{"formula": "Ge at an Hf site in a-Hf41Si11N48", "case": "mean over sites", "xc": "PBEsol on r2SCAN geometries", "remark": "not checked against measurements; a learned potential made the glass; some hops differ from the host atom's; sites were chosen for an easy hop of the host's atom", "E_bind to an adjacent Hf vacancy (> 0 for attraction) [eV]": -0.31, "vacancy-hop activation energy relative to Hf self-diffusion (migration barrier difference minus binding energy) [eV]": -1.03}